Relaxed structures from a DFT study of Co on W's site at the ⟨100⟩ edge dislocation in W (Im-3m)

They can include metastable forms and reference structures, such as a clean host or a free molecule. Learned potentials proposed many of the starting structures, and made any amorphous part.

The defect in the dipole's cell (CoW587, net moment 1.9 μB), relaxed in PBEsol with the first 382 atoms held:
588
Lattice="33.445 0 0 0.0809 31.2054 2.2307 0 0 8.9226" pbc="T T T"
W 15.821 0.064 2.232
W 12.425 0.322 2.232
W 24.232 1.835 2.231
W 20.968 1.888 2.232
W 27.504 1.912 2.231
W 30.802 2.045 2.232
W 17.658 2.068 2.232
W 0.664 2.185 2.232
W 3.999 2.333 2.232
W 14.274 2.309 2.232
W 7.396 2.539 2.232
W 10.779 2.627 2.232
W 22.636 4.068 2.231
W 25.859 4.076 2.231
W 19.402 4.161 2.232
W 29.096 4.163 2.231
W 16.137 4.323 2.232
W 32.348 4.284 2.231
W 2.171 4.414 2.232
W 12.809 4.541 2.233
W 5.481 4.56 2.232
W 8.957 4.834 2.232
W 21.084 6.326 2.231
W 24.266 6.288 2.231
W 27.449 6.329 2.231
W 17.896 6.437 2.232
W 30.641 6.422 2.231
W 0.392 6.541 2.232
W 14.69 6.59 2.232
W 3.595 6.667 2.232
W 11.393 6.681 2.233
W 6.807 6.814 2.232
W 22.718 8.534 2.231
W 25.854 8.534 2.232
W 19.59 8.608 2.232
W 28.993 8.598 2.231
W 16.487 8.743 2.232
W 32.126 8.707 2.232
W 1.792 8.837 2.232
W 13.454 8.913 2.232
W 4.85 8.987 2.232
W 7.802 9.185 2.233
W 10.563 9.183 2.232
W 21.205 10.814 2.231
W 24.3 10.77 2.231
W 27.401 10.803 2.231
W 18.135 10.932 2.232
W 30.495 10.9 2.231
W 0.12 11.032 2.232
W 15.109 11.109 2.232
W 3.159 11.185 2.232
W 12.132 11.34 2.232
W 6.156 11.366 2.233
W 9.147 11.52 2.232
W 22.769 13.034 2.231
W 25.846 13.027 2.231
W 19.71 13.134 2.232
W 28.918 13.105 2.231
W 31.969 13.237 2.232
W 16.683 13.304 2.232
W 13.679 13.516 2.232
W 21.245 15.331 2.231
W 24.306 15.262 2.231
W 27.367 15.314 2.231
W 30.408 15.446 2.232
W 18.22 15.505 2.232
W 15.21 15.702 2.232
W 22.773 17.513 2.232
W 25.827 17.508 2.231
W 28.854 17.647 2.232
W 19.751 17.691 2.232
W 16.747 17.902 2.232
W 24.283 19.686 2.232
W 27.274 19.84 2.231
W 21.297 19.866 2.232
W 18.321 20.097 2.232
W 22.867 22.024 2.232
W 25.628 22.022 2.231
W 19.975 22.294 2.232
W 16.943 22.464 2.232
W 26.622 24.393 2.232
W 22.036 24.525 2.231
W 18.74 24.617 2.232
W 24.471 26.372 2.232
W 27.949 26.646 2.232
W 20.621 26.665 2.232
W 17.293 26.883 2.232
W 22.651 28.58 2.232
W 26.033 28.667 2.232
W 19.156 28.898 2.232
W 29.43 28.874 2.232
W 15.771 29.138 2.232
W 24.314 30.817 2.231
W 21.004 30.885 2.232
W 27.634 30.936 2.232
W 17.608 31.142 2.232
W 30.98 31.095 2.232
W 14.101 0.205 4.463
W 22.601 1.844 4.462
W 25.863 1.861 4.462
W 19.317 1.969 4.462
W 29.15 1.976 4.462
W 32.454 2.115 4.462
W 15.971 2.182 4.463
W 2.324 2.257 4.463
W 5.684 2.424 4.463
W 12.457 2.529 4.462
W 9.075 2.605 4.463
W 21.022 4.102 4.462
W 24.245 4.059 4.462
W 27.475 4.113 4.462
W 17.77 4.238 4.462
W 30.719 4.221 4.462
W 0.532 4.348 4.462
W 14.488 4.428 4.463
W 3.808 4.481 4.462
W 7.179 4.674 4.463
W 10.594 4.912 4.462
W 22.674 6.297 4.462
W 25.855 6.3 4.462
W 19.489 6.374 4.462
W 29.042 6.37 4.462
W 16.29 6.512 4.463
W 32.237 6.48 4.462
W 1.988 6.603 4.462
W 5.187 6.731 4.463
W 13.061 6.655 4.463
W 8.479 6.904 4.462
W 24.284 8.525 4.462
W 21.151 8.563 4.462
W 27.423 8.559 4.462
W 30.56 8.65 4.462
W 18.032 8.67 4.462
W 0.24 8.77 4.463
W 14.951 8.826 4.463
W 3.329 8.908 4.463
W 11.968 9.009 4.462
W 6.335 9.067 4.464
W 9.197 9.36 4.463
W 22.75 10.782 4.462
W 25.85 10.777 4.462
W 28.95 10.845 4.462
W 19.666 10.865 4.462
W 16.614 11.014 4.463
W 32.033 10.962 4.462
W 1.644 11.107 4.463
W 13.614 11.212 4.463
W 4.661 11.273 4.463
W 7.637 11.475 4.463
W 10.658 11.481 4.463
W 24.307 13.019 4.462
W 21.236 13.073 4.462
W 27.384 13.057 4.462
W 18.192 13.211 4.462
W 30.446 13.166 4.462
W 0.043 13.313 4.463
W 15.179 13.408 4.463
W 12.176 13.619 4.463
W 22.773 15.28 4.462
W 25.84 15.273 4.462
W 19.729 15.409 4.462
W 28.889 15.375 4.462
W 16.715 15.603 4.463
W 24.299 17.484 4.462
W 21.254 17.587 4.462
W 27.344 17.567 4.462
W 18.251 17.799 4.463
W 22.772 19.725 4.462
W 25.793 19.731 4.462
W 28.769 19.934 4.463
W 19.815 19.994 4.463
W 16.815 20.193 4.462
W 24.233 21.846 4.462
W 27.095 22.14 4.462
W 21.462 22.197 4.463
W 18.479 22.38 4.463
W 24.951 24.303 4.463
W 28.242 24.476 4.462
W 20.368 24.551 4.462
W 17.139 24.695 4.463
W 22.834 26.295 4.463
W 26.25 26.533 4.463
W 18.942 26.778 4.462
W 24.354 28.601 4.462
W 20.972 28.678 4.463
W 27.746 28.783 4.462
W 17.459 29.025 4.463
W 22.663 30.819 4.462
W 25.969 30.86 4.463
W 19.329 31.001 4.462
W 29.31 31.017 4.463
W 15.821 0.064 6.694
W 12.425 0.322 6.694
W 24.232 1.835 6.693
W 20.968 1.888 6.693
W 27.504 1.912 6.693
W 30.802 2.045 6.693
W 17.658 2.068 6.693
W 0.664 2.185 6.693
W 3.999 2.333 6.693
W 14.274 2.309 6.694
W 7.396 2.539 6.694
W 10.779 2.627 6.694
W 22.636 4.068 6.693
W 25.859 4.076 6.693
W 19.402 4.161 6.693
W 29.096 4.163 6.693
W 16.137 4.323 6.693
W 32.348 4.284 6.693
W 2.171 4.414 6.693
W 12.809 4.541 6.694
W 5.481 4.56 6.694
W 8.957 4.834 6.694
W 21.084 6.326 6.693
W 24.266 6.288 6.693
W 27.449 6.329 6.693
W 17.896 6.437 6.693
W 30.641 6.422 6.693
W 0.392 6.541 6.693
W 14.69 6.59 6.693
W 3.595 6.667 6.693
W 11.393 6.681 6.694
W 6.807 6.814 6.693
W 22.718 8.534 6.693
W 25.854 8.534 6.693
W 19.59 8.608 6.693
W 28.993 8.598 6.693
W 16.487 8.743 6.693
W 32.126 8.707 6.693
W 1.792 8.837 6.693
W 13.454 8.913 6.693
W 4.85 8.987 6.694
W 7.802 9.185 6.694
W 10.563 9.183 6.694
W 21.205 10.814 6.693
W 24.3 10.77 6.692
W 27.401 10.803 6.693
W 18.135 10.932 6.693
W 30.495 10.9 6.693
W 0.12 11.032 6.693
W 15.109 11.109 6.693
W 3.159 11.185 6.693
W 12.132 11.34 6.693
W 6.156 11.366 6.694
W 9.147 11.52 6.694
W 22.769 13.034 6.693
W 25.846 13.027 6.693
W 19.71 13.134 6.693
W 28.918 13.105 6.693
W 31.969 13.237 6.693
W 16.683 13.304 6.693
W 13.679 13.516 6.694
W 21.245 15.331 6.693
W 24.306 15.262 6.693
W 27.367 15.314 6.692
W 30.408 15.446 6.693
W 18.22 15.505 6.693
W 15.21 15.702 6.693
W 22.773 17.513 6.693
W 25.827 17.508 6.693
W 28.854 17.647 6.693
W 19.751 17.691 6.693
W 16.747 17.902 6.693
W 24.283 19.686 6.693
W 27.274 19.84 6.693
W 21.297 19.866 6.693
W 18.321 20.097 6.693
W 22.867 22.024 6.693
W 25.628 22.022 6.692
W 19.975 22.294 6.693
W 16.943 22.464 6.693
W 26.622 24.393 6.693
W 22.036 24.525 6.692
W 18.74 24.617 6.693
W 24.471 26.372 6.693
W 27.949 26.646 6.693
W 20.621 26.665 6.693
W 17.293 26.883 6.693
W 22.651 28.58 6.693
W 26.033 28.667 6.693
W 19.156 28.898 6.693
W 29.43 28.874 6.694
W 15.771 29.138 6.694
W 24.314 30.817 6.693
W 21.004 30.885 6.693
W 27.634 30.936 6.693
W 17.608 31.142 6.693
W 30.98 31.095 6.693
W 14.101 0.205 8.925
W 22.601 1.844 8.924
W 25.863 1.861 8.924
W 19.317 1.969 8.924
W 29.15 1.976 8.924
W 32.454 2.115 8.924
W 15.971 2.182 8.924
W 2.324 2.257 8.924
W 5.684 2.424 8.925
W 12.457 2.529 8.924
W 9.075 2.605 8.925
W 21.022 4.102 8.924
W 24.245 4.059 8.924
W 27.475 4.113 8.924
W 17.77 4.238 8.924
W 30.719 4.221 8.924
W 0.532 4.348 8.924
W 14.488 4.428 8.925
W 3.808 4.481 8.924
W 7.179 4.674 8.924
W 10.594 4.912 8.924
W 22.674 6.297 8.924
W 25.855 6.3 8.924
W 19.489 6.374 8.924
W 29.042 6.37 8.923
W 16.29 6.512 8.924
W 32.237 6.48 8.924
W 1.988 6.603 8.924
W 5.187 6.731 8.925
W 13.061 6.655 8.925
W 8.479 6.904 8.924
W 24.284 8.525 8.924
W 21.151 8.563 8.924
W 27.423 8.559 8.924
W 30.56 8.65 8.924
W 18.032 8.67 8.924
W 0.24 8.77 8.924
W 14.951 8.826 8.924
W 3.329 8.908 8.924
W 11.968 9.009 8.924
W 6.335 9.067 8.925
W 9.196 9.36 8.925
W 22.75 10.782 8.924
W 25.85 10.777 8.924
W 28.95 10.845 8.924
W 19.666 10.865 8.924
W 16.614 11.014 8.925
W 32.033 10.962 8.924
W 1.644 11.107 8.925
W 13.614 11.212 8.924
W 4.661 11.273 8.925
W 7.637 11.475 8.925
W 10.658 11.481 8.925
W 24.307 13.019 8.924
W 21.236 13.073 8.924
W 27.384 13.057 8.924
W 18.192 13.211 8.924
W 30.446 13.166 8.924
W 0.043 13.313 8.925
W 15.179 13.408 8.924
W 12.176 13.619 8.925
W 22.773 15.28 8.924
W 25.84 15.273 8.924
W 19.729 15.409 8.924
W 28.889 15.375 8.924
W 16.715 15.603 8.924
W 24.299 17.484 8.923
W 21.254 17.587 8.923
W 27.344 17.567 8.923
W 18.251 17.799 8.923
W 22.772 19.725 8.923
W 25.793 19.731 8.923
W 28.769 19.934 8.923
W 19.815 19.994 8.923
W 16.815 20.193 8.923
W 24.233 21.846 8.923
W 27.095 22.14 8.923
W 21.462 22.197 8.924
W 18.479 22.38 8.923
W 24.951 24.303 8.924
W 28.242 24.476 8.923
W 20.368 24.551 8.923
W 17.139 24.695 8.923
W 22.834 26.295 8.924
W 26.25 26.533 8.923
W 18.942 26.778 8.923
W 24.354 28.601 8.923
W 20.972 28.678 8.924
W 27.746 28.783 8.923
W 17.459 29.025 8.923
W 22.663 30.819 8.923
W 25.969 30.86 8.923
W 19.329 31.001 8.923
W 29.31 31.017 8.923
W 2.45 0.111 2.232
W 5.795 0.268 2.232
W 9.114 0.388 2.232
W 1.558 13.394 2.232
W 4.577 13.561 2.233
W 7.603 13.7 2.233
W 10.656 13.696 2.232
W 33.438 15.604 2.232
W 3.022 15.762 2.233
W 6.063 15.897 2.232
W 9.123 15.947 2.233
W 12.184 15.877 2.232
W 31.874 17.816 2.232
W 1.463 17.973 2.232
W 4.514 18.106 2.233
W 13.718 18.074 2.232
W 7.581 18.184 2.232
W 10.657 18.177 2.232
W 30.272 20.022 2.232
W 33.314 20.176 2.232
W 2.942 20.311 2.235
W 15.293 20.276 2.231
W 9.122 20.442 2.236
W 12.22 20.394 2.233
W 28.581 22.219 2.232
W 31.641 22.37 2.231
W 1.31 22.499 2.233
W 4.446 22.609 2.237
W 13.836 22.599 2.231
W 7.565 22.673 2.238
W 10.705 22.673 2.233
W 29.835 24.54 2.232
W 33.042 24.665 2.232
W 2.796 24.779 2.235
W 15.532 24.769 2.231
W 9.156 24.913 2.235
W 12.341 24.879 2.233
W 31.261 26.792 2.232
W 1.086 26.919 2.232
W 4.336 27.039 2.232
W 14.025 27.045 2.232
W 7.568 27.126 2.232
W 10.789 27.134 2.232
W 32.766 29.021 2.232
W 2.629 29.159 2.232
W 5.925 29.29 2.232
W 12.46 29.318 2.232
W 9.196 29.369 2.233
W 6.028 20.426 2.25
W 5.98 24.853 2.254
W 0.784 0.035 4.463
W 4.12 0.187 4.462
W 7.459 0.344 4.463
W 10.765 0.386 4.463
W 3.068 13.475 4.463
W 6.086 13.641 4.463
W 9.13 13.724 4.463
W 31.924 15.525 4.463
W 1.508 15.685 4.463
W 4.542 15.835 4.463
W 13.699 15.799 4.463
W 7.589 15.938 4.463
W 10.655 15.93 4.463
W 30.363 17.733 4.462
W 33.388 17.895 4.462
W 2.985 18.041 4.463
W 15.237 17.997 4.462
W 12.192 18.135 4.463
W 6.046 18.158 4.463
W 9.12 18.191 4.463
W 31.789 20.102 4.462
W 1.404 20.246 4.463
W 13.76 20.344 4.462
W 4.489 20.373 4.462
W 7.568 20.442 4.463
W 10.673 20.427 4.463
W 30.104 22.298 4.462
W 33.204 22.437 4.462
W 15.395 22.537 4.463
W 2.908 22.557 4.463
Co 6.008 22.649 4.464
W 12.265 22.644 4.463
W 9.108 22.68 4.463
W 31.445 24.602 4.463
W 1.199 24.723 4.463
W 4.396 24.826 4.463
W 13.936 24.832 4.462
W 7.565 24.896 4.463
W 10.749 24.907 4.463
W 29.622 26.726 4.463
W 32.901 26.857 4.463
W 2.714 26.981 4.463
W 15.658 26.968 4.463
W 5.955 27.084 4.463
W 9.182 27.145 4.463
W 12.405 27.103 4.463
W 31.107 28.949 4.462
W 0.979 29.088 4.463
W 4.281 29.226 4.463
W 14.11 29.236 4.463
W 7.564 29.341 4.463
W 10.826 29.361 4.463
W 32.648 31.169 4.462
W 2.451 0.11 6.693
W 5.795 0.268 6.694
W 9.114 0.387 6.694
W 1.558 13.394 6.694
W 4.577 13.561 6.693
W 7.603 13.7 6.694
W 10.656 13.695 6.694
W 33.438 15.604 6.694
W 3.022 15.762 6.693
W 6.063 15.897 6.695
W 9.123 15.947 6.693
W 12.184 15.876 6.694
W 31.874 17.816 6.693
W 1.463 17.973 6.694
W 4.514 18.106 6.693
W 13.718 18.074 6.693
W 7.581 18.184 6.693
W 10.657 18.177 6.694
W 30.272 20.022 6.693
W 33.314 20.176 6.692
W 2.942 20.311 6.69
W 15.293 20.276 6.693
W 6.029 20.426 6.675
W 9.122 20.442 6.69
W 12.22 20.395 6.693
W 28.58 22.219 6.692
W 31.641 22.37 6.694
W 1.31 22.499 6.692
W 4.446 22.609 6.688
W 13.836 22.599 6.694
W 7.566 22.673 6.688
W 10.705 22.673 6.692
W 29.835 24.54 6.693
W 33.042 24.665 6.693
W 2.796 24.779 6.69
W 15.532 24.769 6.694
W 5.98 24.852 6.671
W 9.156 24.913 6.69
W 12.341 24.879 6.693
W 31.261 26.792 6.693
W 1.086 26.919 6.694
W 4.336 27.04 6.694
W 14.025 27.045 6.693
W 7.568 27.126 6.693
W 10.789 27.135 6.694
W 32.766 29.021 6.693
W 2.629 29.159 6.693
W 5.925 29.29 6.694
W 12.46 29.318 6.693
W 9.196 29.369 6.693
W 0.784 0.035 8.924
W 4.12 0.187 8.924
W 7.459 0.344 8.924
W 10.765 0.386 8.925
W 3.068 13.476 8.924
W 6.086 13.641 8.925
W 9.13 13.725 8.925
W 31.923 15.524 8.924
W 1.508 15.685 8.924
W 4.541 15.834 8.924
W 13.699 15.798 8.924
W 7.589 15.937 8.924
W 10.655 15.93 8.924
W 30.363 17.732 8.924
W 33.389 17.896 8.924
W 2.986 18.043 8.924
W 15.237 17.996 8.924
W 12.192 18.136 8.924
W 6.046 18.164 8.924
W 9.12 18.191 8.924
W 31.788 20.101 8.924
W 1.402 20.246 8.924
W 13.76 20.343 8.924
W 4.483 20.363 8.924
W 7.576 20.431 8.924
W 10.673 20.427 8.924
W 30.103 22.299 8.924
W 33.194 22.437 8.924
W 15.396 22.537 8.924
W 2.873 22.556 8.924
W 6.006 22.647 8.924
W 12.275 22.644 8.924
W 9.141 22.681 8.924
W 31.445 24.603 8.924
W 1.199 24.724 8.924
W 4.39 24.834 8.924
W 13.936 24.833 8.924
W 7.569 24.903 8.924
W 10.749 24.907 8.924
W 29.622 26.726 8.924
W 32.901 26.857 8.924
W 2.714 26.982 8.924
W 15.659 26.969 8.924
W 5.954 27.078 8.924
W 9.181 27.144 8.924
W 12.405 27.103 8.924
W 31.106 28.95 8.924
W 0.977 29.089 8.924
W 4.281 29.228 8.924
W 14.111 29.237 8.924
W 7.565 29.342 8.924
W 10.827 29.361 8.924
W 32.648 31.17 8.924

The defect in the perfect supercell (CoW251, net moment 1.9 μB), relaxed in PBEsol with the first 46 atoms held:
252
Lattice="22.0824 0 0 11.0412 20.0759 0 0 0 8.9226" pbc="T T T"
W 11.041 2.231 0
W 11.041 6.692 0
W 6.309 8.923 0
W 9.464 8.923 0
W 12.619 8.923 0
W 15.773 8.923 0
W 20.505 11.153 0
W 23.66 11.153 0
W 22.082 13.384 0
W 22.082 17.845 0
W 11.041 0 2.231
W 11.041 4.461 2.231
W 9.464 6.692 2.231
W 12.619 6.692 2.231
W 7.887 8.923 2.231
W 11.041 8.923 2.231
W 14.196 8.923 2.231
W 18.928 11.153 2.231
W 22.082 11.153 2.231
W 25.237 11.153 2.231
W 20.505 13.384 2.231
W 23.66 13.384 2.231
W 22.082 15.615 2.231
W 11.041 2.231 4.461
W 11.041 6.692 4.461
W 6.309 8.923 4.461
W 9.464 8.923 4.461
W 12.619 8.923 4.461
W 15.773 8.923 4.461
W 20.505 11.153 4.461
W 23.66 11.153 4.461
W 22.082 13.384 4.461
W 22.082 17.845 4.461
W 11.041 0 6.692
W 11.041 4.461 6.692
W 9.464 6.692 6.692
W 12.619 6.692 6.692
W 7.887 8.923 6.692
W 11.041 8.923 6.692
W 14.196 8.923 6.692
W 18.928 11.153 6.692
W 22.082 11.153 6.692
W 25.237 11.153 6.692
W 20.505 13.384 6.692
W 23.66 13.384 6.692
W 22.082 15.615 6.692
W 12.62 0 0.001
W 15.785 0 0
W 18.961 -0.001 0.001
W 1.569 2.222 0
W 4.727 2.228 0
W 7.884 2.229 0
W 14.198 2.229 -0.001
W 6.307 4.461 0
W 9.463 4.461 0
W 12.619 4.461 0
W 15.775 4.46 0
W 18.93 4.459 0
W 22.082 4.452 0
W 4.73 6.69 0
W 7.885 6.691 0
W 14.197 6.691 0
W 17.352 6.689 0
W 20.506 6.686 0
W 23.658 6.687 0
W 18.928 8.922 0
W 22.082 8.921 0
W 25.237 8.922 0
W 7.887 11.155 0
W 11.041 11.155 0
W 14.195 11.155 0
W 17.35 11.153 0
W 26.815 11.154 0.001
W 9.466 13.39 0
W 12.617 13.39 -0.001
W 15.771 13.387 0
W 18.926 13.385 0
W 25.238 13.385 0
W 28.394 13.387 0
W 14.193 15.618 -0.001
W 17.348 15.616 -0.001
W 20.504 15.615 0
W 23.66 15.615 0
W 26.816 15.616 0
W 29.971 15.618 0
W 15.766 17.849 0
W 18.925 17.847 0
W 25.239 17.847 -0.001
W 12.609 17.86 0
W 1.569 0 2.223
W 4.727 0 2.229
W 7.883 0 2.231
W 14.198 0 2.231
W 17.355 0 2.23
W 20.513 0.001 2.226
W 3.148 2.226 2.227
W 6.306 2.23 2.229
W 9.463 2.23 2.231
W 12.62 2.231 2.231
W 15.777 2.229 2.23
W 18.935 2.226 2.228
W 22.082 2.207 2.21
W 4.728 4.458 2.23
W 7.885 4.461 2.231
W 14.198 4.46 2.23
W 17.354 4.457 2.23
W 20.507 4.455 2.23
W 23.657 4.457 2.23
W 6.309 6.692 2.231
W 15.774 6.691 2.231
W 18.928 6.69 2.23
W 22.082 6.688 2.231
W 25.236 6.69 2.229
W 17.351 8.921 2.231
W 20.505 8.92 2.23
W 23.659 8.92 2.23
W 26.813 8.922 2.231
W 6.311 11.156 2.23
W 9.465 11.156 2.23
W 12.618 11.156 2.23
W 15.772 11.156 2.231
W 7.888 13.387 2.23
W 11.041 13.389 2.231
W 14.195 13.387 2.23
W 17.35 13.384 2.23
W 26.815 13.385 2.231
W 9.466 15.62 2.23
W 12.616 15.622 2.229
W 15.769 15.619 2.23
W 18.926 15.616 2.231
W 25.239 15.616 2.23
W 28.395 15.619 2.231
W 17.347 17.846 2.229
W 20.504 17.846 2.23
W 23.66 17.846 2.231
W 26.818 17.847 2.23
W 11.04 17.871 2.209
W 14.189 17.851 2.227
W 29.976 17.851 2.227
W 0 0 4.46
W 3.151 0 4.461
W 6.305 0 4.46
W 9.462 0 4.461
W 12.62 0 4.461
W 15.777 0 4.462
W 18.931 0 4.461
W 1.575 2.228 4.46
W 4.726 2.229 4.46
W 7.883 2.23 4.461
W 14.199 2.23 4.461
W 17.356 2.228 4.462
W 20.509 2.228 4.461
W 22.082 4.447 4.461
W 3.152 4.458 4.461
W 6.307 4.46 4.461
W 9.463 4.461 4.461
W 12.619 4.461 4.462
W 15.775 4.46 4.462
W 18.93 4.458 4.461
W 4.731 6.69 4.461
W 7.886 6.692 4.462
W 14.197 6.691 4.461
W 17.352 6.689 4.461
W 20.506 6.688 4.461
W 23.659 6.689 4.461
W 18.928 8.921 4.461
W 22.082 8.921 4.461
W 25.236 8.921 4.461
W 7.887 11.156 4.461
W 11.041 11.155 4.461
W 14.195 11.155 4.461
W 17.35 11.154 4.461
W 26.815 11.154 4.462
W 9.465 13.388 4.461
W 12.618 13.389 4.461
W 15.772 13.387 4.461
W 18.927 13.384 4.461
W 25.238 13.385 4.461
W 28.393 13.387 4.461
W 11.041 15.63 4.46
W 14.193 15.618 4.46
W 17.348 15.616 4.461
W 20.504 15.615 4.461
W 23.66 15.615 4.462
W 26.816 15.617 4.462
W 29.972 15.619 4.461
W 12.615 17.849 4.46
W 15.767 17.848 4.46
W 18.924 17.846 4.461
W 25.24 17.846 4.461
W 28.397 17.848 4.462
W 31.549 17.848 4.461
W 1.569 0 6.695
W 4.727 0.001 6.692
W 7.884 0 6.691
W 14.199 0 6.691
W 17.356 0 6.692
W 20.513 0.001 6.698
W 3.147 2.226 6.694
W 6.306 2.229 6.692
W 9.463 2.231 6.692
W 12.619 2.23 6.692
W 15.776 2.23 6.693
W 18.934 2.225 6.695
W 22.084 2.206 6.712
W 4.728 4.457 6.691
W 7.885 4.46 6.692
W 14.198 4.46 6.692
W 17.354 4.457 6.692
W 20.507 4.455 6.692
W 23.657 4.457 6.691
W 6.309 6.691 6.692
W 15.774 6.692 6.692
W 18.929 6.689 6.692
W 22.082 6.688 6.691
W 25.236 6.69 6.692
W 17.351 8.921 6.692
W 20.505 8.92 6.692
W 23.659 8.92 6.692
W 26.813 8.921 6.692
W 6.311 11.155 6.692
W 9.465 11.156 6.692
W 12.618 11.156 6.692
W 15.772 11.156 6.692
W 7.887 13.387 6.693
W 11.042 13.389 6.691
W 14.195 13.387 6.692
W 17.35 13.385 6.692
W 26.815 13.385 6.692
W 9.466 15.62 6.691
W 12.616 15.621 6.691
W 15.769 15.619 6.692
W 18.925 15.616 6.692
W 25.238 15.616 6.692
W 28.395 15.619 6.692
W 17.347 17.847 6.692
W 20.504 17.846 6.692
W 23.66 17.846 6.692
W 26.817 17.847 6.693
W 11.041 17.87 6.711
W 14.188 17.851 6.694
W 29.975 17.851 6.694
Co 0 0 8.922
W 3.121 0.002 8.921
W 6.297 0 8.922
W 9.462 0 8.922
W 17.357 2.228 8.922
W 20.514 2.217 8.921
W 3.152 4.458 8.922
W 11.041 15.625 8.922
W 28.397 17.848 8.921
W 31.555 17.855 8.92
